DFT results

In-Ga-Zn oxide (amorphous, 2:1:1 metal atomic ratio), 13 non-hydroxyl O atoms (those within 4 Å of the defect) at interstitial H (charge +1; as a hydroxyl; nearest metals In at 2.6 Å, Ga at 2.6 Å, In at 2.7 Å, Ga at 2.8 Å and In at 2.8 Å) by r2SCAN meta-GGA (remark: not checked against measurements; a learned potential made the glass; without the cell's charged background, about 0.2 eV higher per unit of positive charge) -> average initial-state O 1s core-level binding energy shift relative to the same atoms in the defect-free structure 0.09 eV
amorphous InGaZnO4, 96 O atoms, defect-free, quenched sample 5 by r2SCAN meta-GGA (remark: not checked against measurements; a learned potential made the glass) -> initial-state O 1s BE shift vs. the overall O mean, averaged over the 6 atoms with 2 Ga and 1 Zn nearest neighbors 0.19 eV, initial-state O 1s BE shift vs. the overall O mean, averaged over the 4 atoms with 2 Ga and 2 Zn nearest neighbors 0.05 eV, initial-state O 1s BE shift vs. the overall O mean, averaged over the 3 atoms with 1 Ga and 2 Zn nearest neighbors -0.45 eV, initial-state O 1s BE shift vs. the overall O mean, averaged over the 4 atoms with 1 Ga and 3 Zn nearest neighbors 0.16 eV, initial-state O 1s BE shift vs. the overall O mean, averaged over the 11 atoms with 2 In and 1 Ga nearest neighbors 0.02 eV, initial-state O 1s BE shift vs. the overall O mean, averaged over the 4 atoms with 2 In and 2 Ga nearest neighbors 0.45 eV